Simulation summary

r²SCAN+rVV10 gives an As atom (bonded to 3 H, and to Ti of the surface) of intact adsorbed AsH3 on clean (101)-oriented anatase-type TiO$_{2}$ surface (at a coverage of 0.86/nm²) a min. As-H bond distance of 1.50 angstrom, a largest bond length d(As–H) of 1.51 angstrom, a distance from adsorbate As to the bonded surface Ti atom of 2.90 angstrom and a perpendicular height above the outermost heavy atom of the adsorbate-free substrate of 1.9 angstrom.

optB88-vdW on rev-vdW-DF2 geometries predicts that an ordered monolayer of the amine C8H19N (R-NH2 → RNH2*, R = octyl) on clean Pt(111) (surface density 4.28 molecules per nm², 2 in each cell) (remark: this kind of calculation missed its lab check; such changes were mostly too negative; noisy by about 0.05 eV) has a change in work function after coating (Δφ) of -3.36 eV.

ωB97X-D3(BJ) gives gas-phase H₂O activation by RuCl₂(CO)₂ through oxidative addition to yield RuH(OH)Cl₂(CO)₂ an internuclear distance R(O-H) of the ruptured bond in the reaction product of 2.39 angstrom, a Mayer bond index for the cleaved O-H bond in the product of 0.05, a new Ru–O bond length in the product of 1.86 angstrom, a Mayer bond index for the Ru-O bond formed in the product of 1.07, a new Ru–H bond length in the product of 1.56 angstrom and a Mayer bond index for the Ru-H bond formed in the product of 0.84.

r²SCAN+rVV10//rev-vdW-DF2 gives Al(CH3CH(CH2)CH3)3 adsorbed on Al/Ni-terminated NiAl(110) precovered with 1.8 dmap per nm² (1.64 nm² cell, dmap: 1-dimethylamino-2-propoxide) (remark: the same calculation in rev-vdW-DF2 missed its lab check on clean surfaces) an E$_{ad}$ (negative = bound) of -0.73 eV.